Computed values

Co3 Ru5 (11-20) (P3m1, no. 156), slab thickness = 4.0 Å by r2SCAN meta-GGA (remark: doubtful) -> surface energy γ 2.9 J m-2
Ca1 Ge2 Ru2 Sr1 (P4mm, no. 99), V_Ca[0], 24-atom supercell by r2SCAN meta-GGA -> electronic density of states near the Fermi level (within about 0.4 eV) 0.498 states/eV per atom
K3RbAuBr2Cl (Pm) by r2SCAN meta-GGA -> polycrystalline shear modulus in the Voigt-Reuss-Hill approximation 7.93 GPa, E_VRH 20.29 GPa, energy relative to the composition-weighted average of Rb4AuBr2Cl and K4AuBr2Cl in their P2/m forms 1.990 meV/atom, Poisson's ratio (Hill) 0.280, longitudinal sound speed in the polycrystalline material 2.765 km/s, transverse acoustic velocity vT in polycrystalline form 1.528 km/s
Ca4 Mg1 (I4/m, no. 87) by MEAM (force field) -> cell volume per atom 38 A^3/atom